Computed values

Electrons in Ga2TiO5 [Cmcm] was studied in r2SCAN + SOC, where its highest power factor over relaxation time (300 K) equals 5.5 ×10¹⁰ W/(m K² s), its highest power factor over relaxation time (600 K) equals 16 ×10¹⁰ W/(m K² s) and its highest power factor over relaxation time (900 K) equals 25 ×10¹⁰ W/(m K² s). nickel hydrazinium sulfate [No. 2] was studied in r2SCAN+U+rVV10 and HSE06, where its electronic permittivity equals 2.59, its ionic permittivity equals 3.51, its refractive index equals 1.61, its birefringence equals 0.020, its reflectance below the gap equals 0.054 and its electronic polarisability equals 17.1 Å³ per formula unit. beta-AgI [P63mc] was studied in r2SCAN meta-GGA, where its refractive indices for light polarised (across c) equals 2.155 and its refractive indices for light polarised (along c) equals 2.172. As measured, it has a refractive index of 2.21 (iodyrite, single crystal, at 589 nm, in the basal plane) and a refractive index of 2.22 (hexagonal, at 589 nm, along c, 298 K). Within r2SCAN meta-GGA, N3 W1 Y1 [No. 40] is found to have a spontaneous polarisation of 7.5 μC/cm², a switching barrier upper bound of 20.0 meV/atom, a polar well depth upper bound of 8.5 meV/atom, an ideal switching field upper bound of 100 MV/cm and a non-polar reference's energy above the crystal of 8.5 meV/atom.